Simulation summary

compound & space group & theory & mean atomic volume [A^3/atom] \\
\hline
Zr$_{5}$GaBi & Pnma, orthorhombic & r²SCAN & 22.6 \\
PmP2O6Br & P21 & r2SCAN+rVV10 & 15.8 \\
Rb$_{2}$(NH$_{2}$)Cl & P2$_{1}$/m, monoclinic & r2SCAN+rVV10 & 21.5 \\
Sc$_{3}$Si$_{4}$Bi$_{3}$ & P2$_{1}$/c, monoclinic & r2SCAN+rVV10 & 22.8 \\